Simulation summary

Compound & Symmetry & Case & Method & Result \\
\hline
HfVIr & Imma & 193Ir Mössbauer spectrum & DFT-r2SCAN & Mössbauer quadrupole splitting of iridium -1.88 mm/s; main component V$_{zz}$ of the EFG tensor at Ir -11.1 ×10²¹ V/m²; EFG asymmetry parameter η at the Ir site 0.76 \\
Pd3AuSn2 & Pmc21 & 197Au Mössbauer spectrum & DFT-r2SCAN & Mössbauer quadrupole splitting of gold -0.63 mm/s; main component V$_{zz}$ of the EFG tensor at Au -5.67 ×10²¹ V/m²; EFG asymmetry parameter η at the Au site 0.49 \\
tetragonal Mg$_3$PdAu$_2$ & P4/mmm, tetragonal & gold-197 Mössbauer spectra & DFT-r2SCAN & Mössbauer quadrupole splitting of gold -0.07 mm/s; main component V$_{zz}$ of the EFG tensor at Au -0.69 ×10²¹ V/m²; EFG asymmetry parameter η at the Au site 0.00 \\
tetragonal CoAuAl$_2$ & P4/mmm, tetragonal & gold-197 Mössbauer spectra & DFT-r2SCAN & Mössbauer quadrupole splitting of gold -1.29 mm/s; main component V$_{zz}$ of the EFG tensor at Au -12.2 ×10²¹ V/m²; EFG asymmetry parameter η at the Au site 0.01 \\